First-principles data

Calculations on HfRuSi (No. 46) with PBE yield an atomic volume of 15.7 Å^3/atom.

Calculations on YMnNi (No. 74) with r2SCAN yield a magnetization M of 1.07 μ_B/atom.

Calculations on LiBeH3 (No. 9) with r2SCAN yield a formation energy per atom of -0.24 eV/atom.

When LaTiO3 (phase not stated) is measured, the band gap is 0.2 eV (Mott insulating phase, approximate). With PBEsol+DMFT at 600 K, paramagnetic, we obtain for cubic perovskite LaTiO3 a m*/m_band (DMFT) of 1.4, an electronic specific heat coefficient γ per formula unit from dynamical mean-field theory of 7.1 mJ/(mol K²), a largest DMFT instantaneous local moment m_inst along the spin quantisation axis of 1.31 μ_B, a max. long-lived local moment mz (DMFT, PM phase) of 0.2 μ_B and a DMFT gap in the paramagnetic phase of 0.0 eV.

Calculations on TlAuSe (Pmma) with HSE06 yield a theoretical electronic band gap of 0.22 eV.

With HSE06, we obtain for KCo4O8 (No. 11) a formation energy per atom of -1.12 eV/atom.

With PBE, we obtain for Na2(OH)I (No. 63) a bulk modulus of 2 GPa.

With r2SCAN, we obtain for CeSc3Al4 (R-3m) a magnetization M of 0.00 μ_B/atom.